- ScNbRuRh in #216: r2SCAN-L density of states within about 0.2 eV of the Fermi energy 0.839 states/eV per atom, average Fermi velocity 3.129 10⁵ m/s
- VFeSb in #194: GGA-PBEsol (remark: doubtful) largest atomic spin magnetic moment 0.330 μ_B
- Co$_{2}$Ni$_{3}$ in #139: r²SCAN (remark: doubtful: it includes the strain energy of another functional's geometry) formation energy -0.02 eV atom⁻¹
- Au4Zn3In in Pmma, Pb substituting for In, 1 in 4: HSE (remark: doubtful) ΔE$_{sub}$ 0.97 eV
- Mo$_{2}$Ir$_{5}$Pt in #38: OFR2 average volume per atom 14.4 Å3/atom
- 2H-CdI$_{2}$: r2SCAN+rVV10 length of lattice vector a 4.254 Å, c-axis length 6.900 Å, ρ 5.625 g/cm3, mean NN distance 3.000 Å, avg. interlayer spacing 6.900 Å [measured: a = 4.24 Å (CdI2 type), density = 5.67 g/cm³ (α (C6))]
- Mg$_{3}$Rh$_{2}$Zn$_{4}$ in #12, (100)-oriented surface, 16.6 Å film: r²SCAN computed bandgap 0.00 eV
- Hf2GaN in R3m, neutral Ga-on-Hf antisite (site 1 of 2), 28-atom cell, from the pure elements: vdW-DF2 (remark: doubtful: it includes the strain energy of another functional's geometry) E$_{f}$ 2.55 eV
- Hf$_{4}$AlC$_{2}$Se in #187, (11$\bar{2}$0)-oriented surface, 8.3 Å film: HSE computed bandgap 0.00 eV
- Cu5Si in Cm, Zn substituting for Si, 1 in 6: HSE density of states within about 0.4 eV of the Fermi energy 0.217 states/eV per atom
- HfTi$_{3}$C$_{2}$Si$_{2}$ in #6, neutral C monovacancy (VC) (next to 1 Hf and 5 Ti), 32-atom cell: r2SCAN+SOC density of states within about 0.4 eV of the Fermi energy 0.497 states/eV per atom
- Ti6Bi2P, (10-10) film, about 12 Å thick (on the ordered crystal's own axes), with Zr for the outermost Ti: r²SCAN vacuum work function 3.80 eV
- Mg$_{2}$ZrRh in #216, Sn on the Mg site (SnMg) (next to 4 Mg and 4 Zr), 1 in 16: vdW-DF2 (remark: doubtful: it includes the strain energy of another functional's geometry) ΔE$_{sub}$ -0.08 eV
- K2MoO2S2 in C2/c, (001) surface, 8.2 Å film: HSEsol+SOC electron affinity (EA) 3.08 eV
- La$_{2}$IrRhP$_{2}$O$_{2}$ in #115, neutral O monovacancy (VO) (site 2 of 2), 32-atom cell, from the pure elements: BEEF-vdW (remark: doubtful: it includes the strain energy of another functional's geometry) E$_{f}$ 5.25 eV
- Hg$_{3}$Se$_{2}$Te in #9, (010)-oriented surface, 13.3 Å film: GGA-PBEsol electron affinity (EA) 4.84 eV